Computed values

With r2SCAN+rVV10 shifted to the HSE06 gap, we obtain for C14H15NO5S (Cc, #9) a photon energy hν at the 1 per micron onset of direct absorption of 3.64 eV, a computed blueshift of the absorption onset from the bandgap of 0.00 eV, a photon energy hν at the 10 per micron onset of direct absorption of 3.66 eV, a direct absorption coefficient at 589 nm of 0.00 per μm and a photovoltaic efficiency limit of a 0.5 μm film from direct optical transitions of 0.7 %.
With r2SCAN+rVV10 shifted to the HSE06 gap, we obtain for Ra2HgO2Br2 (C2/m, #12) a photon energy hν at the 1 per micron onset of direct absorption of 4.95 eV, a computed blueshift of the absorption onset from the bandgap of 0.37 eV, a photon energy hν at the 10 per micron onset of direct absorption of 5.56 eV, a direct absorption coefficient at 589 nm of 0.00 per μm and a photovoltaic efficiency limit of a 0.5 μm film from direct optical transitions of 0.0 %.
With r2SCAN shifted to the HSE06 gap, we obtain for YBi2ScO6 (R3) a photon energy hν at the 1 per micron onset of direct absorption of 4.39 eV, a computed blueshift of the absorption onset from the bandgap of 0.14 eV, a photon energy hν at the 10 per micron onset of direct absorption of 4.46 eV, a direct absorption coefficient at 589 nm of 0.00 per μm and a photovoltaic efficiency limit of a 0.5 μm film from direct optical transitions of 0.0 %.
With r2SCAN shifted to the HSE06 gap, we obtain for LiSiS2 (P2/m, #10) a photon energy hν at the 1 per micron onset of direct absorption of 3.25 eV, a computed blueshift of the absorption onset from the bandgap of 0.34 eV, a photon energy hν at the 10 per micron onset of direct absorption of 4.51 eV, a direct absorption coefficient at 589 nm of 0.00 per μm and a photovoltaic efficiency limit of a 0.5 μm film from direct optical transitions of 2.3 %.